Relaxed structures from a DFT study of a Ga vacancy near the interface of SiO2 on GaN(1-100)

They can include metastable forms and reference structures, such as a clean host or a free molecule. Learned potentials proposed many of the starting structures, and made any amorphous part.

A periodic cell (Ga79H4N80O70Si35, charge -1, net moment 2 μB), relaxed in r2SCAN:
268
Lattice="12.7344 0 0 0 10.3688 0 -0.7418 0.9081 25.2844" pbc="T T T"
N 10.881 4.704 0.395
Ga 10.903 2.732 0.595
N 4.571 4.842 0.621
Ga 10.927 7.937 0.65
Ga 1.389 8.042 0.61
N 10.846 9.892 0.642
N 1.463 10.032 0.595
Ga 1.4 2.793 0.686
N 7.71 4.612 0.689
N 1.391 4.747 0.652
Ga 7.737 8.016 0.697
Ga 4.591 2.883 0.806
Ga 4.546 8.061 0.809
N 4.622 10.015 0.827
N 7.697 9.986 0.903
Ga 7.731 2.701 0.953
Ga 12.518 0.237 1.502
Ga 12.473 5.42 1.458
N 12.507 2.184 1.566
Ga 9.336 5.361 1.551
Ga 2.958 5.475 1.593
N 9.339 7.31 1.626
N 12.543 7.376 1.575
Ga 9.346 0.212 1.73
Ga 2.983 0.282 1.697
N 2.98 2.231 1.677
N 9.404 2.156 1.727
Ga 6.165 5.425 1.654
N 2.918 7.419 1.668
N 6.158 7.369 1.683
Ga 6.147 0.268 1.844
N 6.11 2.207 1.836
N 12.479 4.782 3.302
Ga 12.515 2.827 3.419
N 2.961 4.802 3.416
N 9.337 4.772 3.417
Ga 12.525 7.997 3.421
N 12.522 9.962 3.368
Ga 2.957 2.847 3.508
Ga 9.372 2.821 3.529
N 6.146 4.802 3.486
Ga 2.932 8.019 3.505
Ga 6.157 7.993 3.526
Ga 9.35 7.964 3.473
N 9.349 9.924 3.527
N 2.966 9.972 3.495
Ga 6.139 2.853 3.618
N 6.149 9.943 3.611
Ga 1.349 0.24 4.374
Ga 10.964 0.22 4.385
N 1.355 2.18 4.365
N 7.77 2.185 4.449
N 10.961 2.176 4.411
Ga 1.336 5.409 4.354
Ga 4.511 5.445 4.395
Ga 7.76 5.415 4.399
Ga 10.951 5.403 4.353
N 1.348 7.373 4.396
N 4.536 7.384 4.42
N 7.76 7.361 4.424
N 10.954 7.359 4.388
Ga 4.535 0.24 4.461
Ga 7.768 0.226 4.46
N 4.53 2.189 4.456
N 1.232 4.743 6.087
N 4.74 4.721 6.148
Ga 10.952 2.834 6.242
Ga 1.363 2.88 6.212
N 7.765 4.782 6.239
N 10.911 4.783 6.203
Ga 1.348 7.972 6.238
Ga 10.957 7.995 6.238
N 1.363 9.95 6.208
N 10.949 9.951 6.223
Ga 4.527 2.823 6.29
Ga 7.762 2.828 6.279
Ga 4.569 7.997 6.263
Ga 7.764 8.006 6.265
N 4.552 9.959 6.274
N 7.761 9.956 6.279
N 2.939 2.176 7.144
Ga -0.17 5.404 7.128
N 6.162 2.183 7.171
N 9.357 2.187 7.184
N 12.518 2.171 7.158
Ga 6.175 5.432 7.187
Ga 9.361 5.416 7.16
N -0.209 7.367 7.209
N 6.158 7.376 7.181
N 9.364 7.37 7.164
N 2.957 7.594 7.226
Ga -0.203 10.597 7.157
Ga 2.94 10.594 7.166
Ga 6.152 10.601 7.169
Ga 9.368 10.603 7.159
Ga 2.96 2.886 8.945
Ga -0.215 2.833 8.972
Ga 6.165 2.838 8.996
Ga 9.348 2.832 9.021
N -0.219 4.787 8.989
N 6.187 4.79 9.012
N 9.357 4.782 9.006
Ga 6.144 8.015 9.02
Ga 9.375 8.013 8.992
N -0.202 9.955 8.993
N 2.959 9.966 9.006
N 6.15 9.962 8.993
N 9.357 9.969 8.994
N 2.979 4.768 9.104
Ga -0.174 8.007 9.055
Ga 2.96 8.01 9.108
N 1.371 2.17 9.856
N 4.57 2.179 9.863
N 10.937 2.196 9.943
Ga 1.398 5.443 9.876
Ga 4.551 5.434 9.873
Ga 7.777 5.404 9.947
Ga 10.946 5.407 9.944
N 7.771 7.358 9.871
Ga 1.38 10.586 9.936
Ga 4.552 10.6 9.912
Ga 7.742 10.624 9.878
Ga 10.954 10.608 9.908
N 7.747 2.209 9.958
N 4.565 7.391 10.005
N 10.956 7.363 9.956
N 1.395 7.395 10.096
Ga 1.384 2.882 11.62
Ga 4.553 2.858 11.65
N 1.352 4.841 11.727
N 4.59 4.811 11.707
Ga 7.779 8.035 11.652
N 4.536 9.96 11.738
N 7.726 9.98 11.682
N 10.953 9.953 11.729
Ga 7.718 2.835 11.815
Ga 10.947 2.849 11.773
N 7.796 4.777 11.811
N 10.911 4.796 11.806
Ga 10.962 8.004 11.772
N 1.389 9.932 11.766
Ga 4.584 8.024 11.857
Ga 1.41 8.009 12.014
N 2.953 2.235 12.518
N -0.158 2.149 12.613
N 9.344 2.149 12.648
Ga 2.987 5.408 12.641
N 6.262 7.339 12.63
Ga 9.332 10.585 12.595
N 6.093 2.144 12.724
Ga 6.16 5.379 12.672
N 9.328 7.423 12.662
Ga -0.197 10.549 12.694
Ga 2.963 10.622 12.718
Ga 6.136 10.551 12.67
Ga -0.21 5.368 12.753
Ga 9.352 5.439 12.809
N -0.244 7.324 12.918
N 3.106 7.369 13.119
H 9.373 2.425 13.631
Si 0.039 2.764 14.239
Si 2.897 2.872 14.156
O 6.021 4.409 14.211
O 2.887 4.459 14.16
O 6.102 9.547 14.204
O 9.174 9.78 14.198
H 2.886 10.297 14.198
Si 5.762 2.839 14.325
O -0.202 4.344 14.267
Si 6.381 7.974 14.269
Si 9.225 8.184 14.265
O -0.227 9.621 14.279
Si 12.153 8.079 14.515
O 9.468 5.033 14.593
O 1.511 2.309 14.785
O 4.275 2.365 14.823
Si 3.635 7.477 14.886
O 7.838 7.61 14.911
O 5.218 7.089 14.968
O 10.61 7.757 14.96
O 11.655 1.924 15.057
O 6.673 2.135 15.43
O 3.676 8.916 15.689
O 0.174 7.386 15.761
O 2.858 6.448 15.861
Si 9.364 4.71 16.161
O 7.908 4.125 16.519
Si 11.378 2.3 16.597
O 10.393 3.548 16.615
Si 7.274 2.689 16.814
O 8.256 1.469 17.136
O 9.608 5.883 17.248
O 0.047 2.723 17.264
Si 3.897 9.171 17.288
O 10.79 1.042 17.423
Si 0.1 7.597 17.376
Si 2.789 6.425 17.488
O 0.398 9.178 17.575
O 2.8 10.306 17.666
O 1.247 6.601 17.948
O 3.634 7.72 17.98
O 5.291 9.639 18
O 6.298 2.937 18.062
Si 9.367 1.08 18.197
O 3.421 5.106 18.175
O 11.482 7.3 18.191
Si 1.437 9.998 18.486
Si 10.12 6.544 18.623
Si 0.43 2.513 18.817
O 9.04 10.026 18.808
O 0.814 0.975 19.081
O 1.636 3.48 19.14
O 8.94 7.514 19.146
O 9.398 2.242 19.328
Si 3.107 4.022 19.348
O 4.143 2.794 19.361
Si 5.73 2.557 19.514
Si 5.629 9.849 19.6
O 1.822 9.007 19.678
O 11.936 2.945 19.752
Si 8.557 8.905 19.847
O 6.04 1.02 19.855
O 10.437 5.6 19.927
O 6.941 8.984 20.046
Si 10.586 2.395 20.425
O 4.308 9.549 20.515
O 6.367 3.436 20.724
O 3.159 4.652 20.825
Si 2.908 8.765 20.828
O 10.891 0.909 20.947
O 3.289 7.215 20.879
O 8.161 5.331 21.144
O 5.482 5.85 21.219
O 9.421 9.099 21.221
Si 9.762 5.084 21.319
O 10.083 3.499 21.484
Si 6.684 4.798 21.534
Si 3.882 5.891 21.525
O 12.06 8.987 21.773
Si 10.715 9.913 21.797
O 2.066 9.136 22.145
O 10.348 5.774 22.695
Si 0.585 9.288 22.791
O 3.473 5.813 23.099
O 0.324 10.877 23.106
O 6.687 4.671 23.154
O 10.533 10.436 23.307
O 2.634 0.895 23.841
O 8.21 11.048 23.819
O 8.259 6.597 23.915
O 5.43 11.082 23.885
Si 9.864 6.469 24.094
O 5.627 6.817 24.114
Si 6.893 5.847 24.245
O 0.546 8.428 24.153
Si 9.743 1.04 24.289
Si 1.098 1.29 24.262
O 10.086 2.606 24.358
O 0.787 2.853 24.36
Si 4.036 6.632 24.367
O 10.417 7.936 24.355
Si 6.863 1.176 24.549
Si 4.033 1.308 24.505
O 4.079 2.904 24.543
O 3.484 8.117 24.513
H 7.044 8.726 24.473
O 6.959 2.749 24.667
H 0.687 5.989 24.969

A periodic cell (Ga79H4N80O70Si35, charge +1), relaxed in r2SCAN:
268
Lattice="12.7344 0 0 0 10.3688 0 -0.7418 0.9081 25.2844" pbc="T T T"
N 10.886 4.71 0.41
Ga 10.906 2.74 0.591
N 1.383 4.755 0.646
N 4.572 4.855 0.626
Ga 10.934 7.947 0.642
Ga 1.383 8.057 0.599
N 10.85 9.9 0.647
N 1.462 10.043 0.597
Ga 1.395 2.8 0.674
N 7.714 4.622 0.7
Ga 7.746 8.032 0.687
Ga 4.589 2.898 0.796
Ga 4.549 8.078 0.797
N 4.623 10.029 0.828
Ga 7.735 2.711 0.948
N 7.7 9.998 0.904
Ga 12.518 0.246 1.494
Ga 9.343 5.374 1.542
Ga 12.469 5.434 1.456
Ga 2.946 5.498 1.546
N 12.51 2.195 1.574
Ga 6.18 5.443 1.621
N 9.343 7.322 1.627
N 12.546 7.386 1.586
Ga 9.351 0.222 1.722
Ga 2.981 0.296 1.679
N 2.98 2.248 1.681
N 9.405 2.167 1.732
N 2.92 7.435 1.67
N 6.161 7.383 1.686
Ga 6.151 0.286 1.826
N 6.107 2.227 1.842
N 12.491 4.792 3.323
Ga 12.511 2.833 3.414
N 2.952 4.82 3.407
N 9.338 4.786 3.427
Ga 12.528 8.012 3.422
N 12.525 9.976 3.375
Ga 9.38 2.833 3.523
Ga 2.94 2.862 3.494
N 6.143 4.821 3.508
Ga 6.179 8.032 3.511
Ga 9.364 7.982 3.461
Ga 2.913 8.051 3.49
N 9.351 9.94 3.529
N 2.964 9.999 3.494
Ga 6.154 2.867 3.611
N 6.154 9.973 3.609
Ga 4.517 5.547 4.19
Ga 1.33 5.439 4.346
Ga 4.536 0.239 4.436
Ga 10.967 0.229 4.386
Ga 1.343 0.251 4.377
N 1.359 2.198 4.38
N 10.963 2.187 4.419
Ga 7.775 5.449 4.388
Ga 10.953 5.42 4.351
N 1.353 7.389 4.407
N 4.544 7.429 4.42
N 7.765 7.385 4.424
N 10.957 7.371 4.394
Ga 7.779 0.244 4.453
N 4.529 2.234 4.462
N 7.771 2.206 4.457
N 1.289 4.751 6.112
Ga 10.953 2.833 6.246
Ga 1.345 2.861 6.218
N 7.748 4.791 6.239
N 10.937 4.787 6.211
Ga 10.972 8.005 6.238
N 1.362 9.97 6.213
N 10.95 9.959 6.228
Ga 4.526 2.555 6.31
Ga 7.779 2.83 6.277
N 4.316 4.946 6.281
Ga 1.399 7.977 6.262
Ga 4.527 8.047 6.279
Ga 7.784 8.034 6.253
N 4.552 10.025 6.276
N 7.767 9.976 6.281
N 3.408 5.227 6.971
Ga -0.157 5.423 7.141
N 2.92 2.216 7.213
N 6.169 2.207 7.186
N 9.355 2.196 7.193
N 12.518 2.175 7.17
Ga 9.395 5.426 7.169
N -0.193 7.373 7.208
N 6.155 7.403 7.17
N 9.367 7.373 7.163
N 2.984 7.483 7.199
Ga -0.204 10.593 7.167
Ga 2.912 10.572 7.201
Ga 6.171 10.581 7.186
Ga 9.379 10.607 7.171
Ga 6.349 5.523 7.286
Ga -0.22 2.821 8.989
Ga 6.161 2.827 9.029
Ga 9.347 2.825 9.037
Ga 2.955 2.915 9.036
N -0.18 4.779 8.995
N 6.117 4.784 9.012
N 9.347 4.779 9.009
Ga 2.954 7.995 9.041
Ga 6.121 8.007 9.045
Ga 9.374 8.008 9
N -0.199 9.948 9.003
N 2.952 9.959 9.021
N 6.137 9.957 9.003
N 9.352 9.964 8.999
Ga -0.17 7.993 9.059
N 1.371 2.177 9.882
N 4.561 2.183 9.887
Ga 1.412 5.412 9.933
Ga 4.436 5.379 9.888
N 7.756 7.345 9.866
Ga 4.535 10.584 9.931
Ga 7.742 10.611 9.895
Ga 10.952 10.593 9.924
N 7.739 2.203 9.964
N 10.935 2.188 9.951
Ga 7.772 5.398 9.983
Ga 10.95 5.401 9.963
N 4.529 7.34 9.988
N 10.957 7.352 9.956
Ga 1.379 10.569 9.957
N 1.415 7.356 10.082
Ga 1.369 2.846 11.671
Ga 4.547 2.822 11.702
N 1.362 4.807 11.745
N 4.55 4.777 11.703
Ga 7.771 8.019 11.663
N 4.529 9.93 11.74
N 10.945 9.935 11.736
N 7.721 9.963 11.686
Ga 7.709 2.811 11.842
Ga 10.94 2.829 11.794
N 7.779 4.754 11.815
N 10.906 4.777 11.808
Ga 10.959 7.986 11.785
N 1.38 9.905 11.772
Ga 4.561 7.992 11.864
Ga 1.415 7.984 12.035
N 2.944 2.196 12.541
N -0.171 2.121 12.63
N 6.245 7.314 12.618
Ga 9.326 10.564 12.613
N 6.086 2.114 12.738
N 9.336 2.129 12.659
Ga 2.977 5.388 12.698
Ga 6.139 5.362 12.672
N 9.32 7.401 12.656
Ga -0.207 10.522 12.712
Ga 6.13 10.521 12.685
Ga 2.954 10.584 12.741
Ga -0.223 5.35 12.773
Ga 9.345 5.422 12.827
N -0.244 7.301 12.918
N 3.095 7.343 13.127
H 9.367 2.402 13.644
Si 2.885 2.827 14.191
O 2.875 4.415 14.189
O 5.974 4.383 14.192
O 6.093 9.514 14.204
O 9.158 9.751 14.204
H 2.881 10.241 14.214
Si 0.025 2.732 14.267
O -0.191 4.316 14.267
Si 6.37 7.941 14.273
Si 9.217 8.156 14.272
O -0.228 9.592 14.285
Si 5.75 2.809 14.35
Si 12.151 8.052 14.533
O 9.47 5.007 14.594
O 1.495 2.26 14.799
O 4.268 2.316 14.838
Si 3.632 7.461 14.918
O 7.829 7.568 14.898
O 5.209 7.048 14.955
O 10.605 7.725 14.95
O 11.629 1.903 15.067
O 6.672 2.123 15.444
O 3.694 8.9 15.7
O 0.169 7.353 15.768
O 2.85 6.427 15.872
Si 9.357 4.696 16.173
O 7.894 4.117 16.507
Si 11.362 2.279 16.617
O 10.383 3.531 16.621
Si 7.275 2.68 16.834
O 8.26 1.461 17.14
O 9.601 5.875 17.248
O 0.039 2.706 17.262
Si 3.899 9.157 17.309
O 10.782 1.02 17.442
Si 0.099 7.574 17.39
Si 2.786 6.403 17.508
O 0.404 9.155 17.567
O 2.797 10.29 17.67
O 1.243 6.576 17.959
O 3.63 7.702 17.987
O 5.293 9.623 18.015
O 6.306 2.931 18.082
Si 9.358 1.064 18.215
O 3.424 5.085 18.184
O 11.475 7.286 18.193
Si 1.431 9.982 18.488
Si 10.114 6.532 18.629
Si 0.427 2.497 18.818
O 9.021 10.013 18.824
O 0.8 0.955 19.078
O 1.64 3.455 19.136
O 8.936 7.5 19.156
O 9.391 2.231 19.34
O 4.148 2.777 19.381
Si 3.106 4 19.357
Si 5.735 2.541 19.533
Si 5.63 9.834 19.617
O 1.815 8.993 19.683
O 11.933 2.933 19.751
O 6.05 1.004 19.868
O 10.434 5.584 19.929
Si 8.547 8.886 19.862
O 6.933 8.961 20.07
Si 10.585 2.386 20.43
O 4.303 9.543 20.524
O 6.371 3.419 20.748
O 3.149 4.638 20.833
Si 2.905 8.757 20.83
O 3.285 7.207 20.889
O 10.888 0.9 20.959
O 8.162 5.325 21.16
O 5.48 5.838 21.224
O 9.416 9.084 21.236
Si 9.763 5.07 21.321
O 10.087 3.488 21.495
Si 6.684 4.791 21.537
Si 3.879 5.878 21.52
O 12.055 8.975 21.782
Si 10.71 9.901 21.798
O 2.066 9.132 22.152
O 10.347 5.764 22.704
Si 0.584 9.281 22.787
O 3.484 5.806 23.105
O 0.319 10.871 23.11
O 6.687 4.685 23.167
O 10.535 10.424 23.317
O 2.634 0.9 23.844
O 8.215 11.059 23.823
O 8.266 6.618 23.943
O 5.432 11.086 23.888
Si 9.874 6.473 24.089
O 5.632 6.839 24.144
Si 1.096 1.294 24.249
Si 6.897 5.862 24.242
O 0.548 8.425 24.158
Si 9.751 1.045 24.281
O 10.096 2.61 24.366
O 0.789 2.858 24.36
Si 4.038 6.641 24.354
O 10.441 7.931 24.366
Si 6.865 1.185 24.541
Si 4.034 1.317 24.494
O 4.082 2.913 24.544
O 3.474 8.12 24.518
H 7.047 8.742 24.465
O 6.953 2.758 24.671
H 0.665 5.997 24.961

A periodic cell (Ga79H4N80O70Si35, charge +2, net moment 1 μB), relaxed in r2SCAN:
268
Lattice="12.7344 0 0 0 10.3688 0 -0.7418 0.9081 25.2844" pbc="T T T"
N 10.889 4.7 0.405
Ga 10.906 2.727 0.577
N 1.396 4.747 0.647
N 4.579 4.845 0.612
Ga 10.943 7.94 0.635
Ga 1.394 8.043 0.587
N 10.854 9.888 0.639
N 1.464 10.031 0.592
Ga 1.404 2.793 0.664
N 7.717 4.611 0.689
Ga 7.741 8.025 0.735
Ga 4.595 2.885 0.781
Ga 4.544 8.069 0.797
N 4.622 10.017 0.825
Ga 7.735 2.7 0.929
N 7.698 9.981 0.9
Ga 12.478 5.424 1.434
Ga 12.523 0.237 1.478
Ga 9.343 5.353 1.531
N 12.513 2.186 1.563
Ga 6.174 5.422 1.63
Ga 2.969 5.481 1.559
N 9.348 7.307 1.621
N 12.552 7.374 1.581
Ga 9.357 0.213 1.713
Ga 2.983 0.286 1.675
N 2.984 2.237 1.672
N 9.406 2.154 1.72
N 2.92 7.42 1.67
N 6.161 7.369 1.681
Ga 6.144 0.273 1.828
N 6.114 2.208 1.825
N 12.495 4.784 3.323
Ga 12.509 2.819 3.398
N 2.968 4.811 3.416
N 9.348 4.773 3.414
Ga 12.524 8.01 3.406
N 12.525 9.97 3.368
Ga 9.373 2.82 3.513
Ga 2.967 2.85 3.488
N 6.157 4.802 3.483
Ga 2.938 8.035 3.488
Ga 6.166 8.004 3.518
Ga 9.354 7.974 3.465
N 9.352 9.928 3.523
N 2.966 9.984 3.493
Ga 6.151 2.85 3.598
N 6.152 9.948 3.608
Ga 1.347 5.447 4.271
Ga 10.947 5.416 4.335
Ga 4.535 5.463 4.348
Ga 1.349 0.245 4.353
Ga 4.539 0.244 4.443
Ga 7.773 0.231 4.449
Ga 10.966 0.225 4.375
N 1.358 2.196 4.369
N 7.775 2.188 4.448
N 10.965 2.181 4.41
Ga 7.773 5.42 4.382
N 1.355 7.383 4.407
N 4.538 7.394 4.419
N 7.765 7.365 4.42
N 10.959 7.366 4.388
N 4.535 2.195 4.451
N 1.149 4.714 6.064
N 4.769 4.719 6.122
Ga 1.36 2.791 6.212
Ga 10.941 2.825 6.235
N 7.779 4.783 6.231
N 10.938 4.784 6.198
Ga 1.331 8.02 6.227
Ga 4.587 8.018 6.248
Ga 10.947 8.011 6.23
N 1.362 9.982 6.212
N 10.951 9.961 6.225
Ga 4.555 2.8 6.274
Ga 7.772 2.827 6.271
Ga 7.772 8.013 6.257
N 4.552 9.975 6.275
N 7.764 9.96 6.278
N 2.948 2.203 7.152
N 6.168 2.188 7.173
N 9.36 2.192 7.188
N 12.517 2.183 7.167
Ga 6.213 5.448 7.184
Ga 9.364 5.423 7.166
Ga 12.489 5.45 7.184
N -0.205 7.386 7.216
N 6.159 7.384 7.179
N 9.368 7.372 7.166
N 2.952 7.632 7.225
Ga 2.946 10.593 7.165
Ga 6.163 10.605 7.168
Ga 9.367 10.606 7.164
Ga 12.519 10.601 7.167
Ga -0.23 2.831 8.992
Ga 2.959 2.802 8.98
Ga 6.175 2.837 9.002
Ga 9.346 2.832 9.03
N -0.226 4.792 9.003
N 6.185 4.793 9.002
N 9.357 4.783 9.005
Ga 6.155 8.024 9.021
Ga 9.373 8.017 9.001
N -0.206 9.965 9.007
N 2.956 9.98 9.014
N 6.152 9.967 8.994
N 9.357 9.971 8.996
Ga -0.19 8.023 9.074
Ga 2.953 8.031 9.133
N 2.958 4.73 9.203
N 1.364 2.167 9.873
N 4.572 2.177 9.873
Ga 1.326 5.475 9.941
Ga 4.607 5.465 9.894
N 7.767 7.358 9.875
Ga 4.567 10.595 9.916
Ga 7.748 10.627 9.889
Ga 10.941 10.611 9.929
N 7.744 2.212 9.962
N 10.933 2.2 9.953
Ga 7.784 5.406 9.96
Ga 10.922 5.412 9.976
N 4.563 7.4 9.999
N 10.952 7.365 9.966
Ga 1.367 10.583 9.954
N 1.388 7.408 10.105
Ga 4.562 2.844 11.675
Ga 1.365 2.867 11.654
N 1.353 4.827 11.741
N 4.561 4.8 11.691
Ga 7.776 8.031 11.667
N 10.948 9.949 11.741
N 4.54 9.952 11.744
N 7.725 9.976 11.683
Ga 7.718 2.833 11.831
Ga 10.937 2.847 11.797
N 7.788 4.774 11.813
N 10.907 4.793 11.818
Ga 10.953 8 11.797
N 1.388 9.925 11.793
Ga 4.581 8.014 11.878
Ga 1.403 8 12.061
N 2.951 2.216 12.525
N -0.166 2.142 12.623
N 6.25 7.33 12.634
Ga 9.326 10.583 12.616
N 6.09 2.139 12.728
N 9.337 2.145 12.659
Ga 2.98 5.406 12.673
Ga 6.157 5.378 12.679
N 9.319 7.42 12.67
Ga -0.218 10.548 12.722
Ga 6.154 10.55 12.687
Ga 2.971 10.629 12.679
Ga -0.229 5.365 12.79
Ga 9.344 5.44 12.835
N -0.248 7.316 12.932
N 3.094 7.364 13.112
H 9.366 2.42 13.645
Si 2.891 2.851 14.182
O 2.882 4.435 14.167
O 5.954 4.403 14.194
O 6.083 9.54 14.201
O 9.147 9.776 14.207
H 2.962 10.225 14.197
Si 0.033 2.742 14.266
Si 5.753 2.825 14.344
O -0.169 4.327 14.277
Si 6.369 7.968 14.287
Si 9.213 8.181 14.283
O -0.199 9.608 14.285
Si 12.151 8.074 14.548
O 9.496 5.032 14.595
O 1.51 2.259 14.78
O 4.268 2.32 14.822
Si 3.614 7.479 14.9
O 7.824 7.596 14.913
O 5.195 7.093 14.973
O 10.604 7.764 14.961
O 11.639 1.907 15.057
O 6.675 2.138 15.433
O 3.643 8.952 15.645
O 2.827 6.451 15.849
O 0.165 7.375 15.781
Si 9.374 4.706 16.172
O 7.907 4.127 16.483
Si 11.372 2.281 16.612
O 10.396 3.535 16.611
Si 7.287 2.693 16.824
O 8.268 1.47 17.123
O 0.055 2.705 17.247
O 9.618 5.879 17.249
Si 3.88 9.207 17.275
O 10.789 1.023 17.43
Si 0.09 7.604 17.404
Si 2.779 6.431 17.49
O 0.381 9.188 17.57
O 2.769 10.327 17.629
O 3.636 7.739 17.926
O 1.246 6.614 17.963
O 5.274 9.672 17.978
O 6.319 2.955 18.069
Si 9.362 1.061 18.199
O 3.425 5.119 18.166
O 11.472 7.306 18.208
Si 1.421 10.012 18.48
Si 10.114 6.538 18.635
Si 0.432 2.522 18.811
O 9.03 10.001 18.788
O 0.815 0.986 19.09
O 1.633 3.499 19.123
O 8.924 7.492 19.156
O 9.39 2.218 19.334
O 4.144 2.796 19.335
Si 3.109 4.025 19.335
Si 5.729 2.563 19.513
Si 5.623 9.859 19.586
O 11.923 2.95 19.727
O 1.829 9.011 19.655
O 6.044 1.026 19.848
Si 8.541 8.892 19.837
O 10.439 5.587 19.931
O 6.925 8.98 20.027
Si 10.588 2.385 20.417
O 4.303 9.559 20.499
O 6.351 3.438 20.736
O 3.178 4.65 20.815
Si 2.909 8.769 20.809
O 10.909 0.902 20.947
O 3.292 7.219 20.858
O 8.167 5.321 21.163
O 5.498 5.87 21.217
O 9.408 9.099 21.213
Si 9.767 5.063 21.317
O 10.088 3.481 21.488
Si 6.683 4.803 21.529
Si 3.895 5.899 21.499
O 12.052 8.966 21.77
Si 10.712 9.9 21.776
O 2.063 9.127 22.133
O 10.347 5.753 22.705
Si 0.583 9.27 22.773
O 3.507 5.822 23.086
O 0.315 10.858 23.105
O 6.677 4.694 23.164
O 10.532 10.412 23.3
O 2.632 0.883 23.84
O 8.212 11.022 23.826
O 8.269 6.632 23.947
O 5.432 11.059 23.887
Si 9.878 6.467 24.083
O 0.553 8.414 24.147
Si 1.095 1.282 24.241
Si 6.9 5.868 24.238
O 5.647 6.867 24.15
Si 9.751 1.027 24.268
Si 4.048 6.647 24.347
O 10.086 2.593 24.356
O 0.789 2.846 24.354
O 10.453 7.921 24.366
Si 6.862 1.169 24.531
Si 4.033 1.299 24.487
O 4.09 2.894 24.533
O 3.474 8.121 24.516
H 7.086 8.728 24.487
O 6.966 2.741 24.652
H 0.686 5.991 24.963
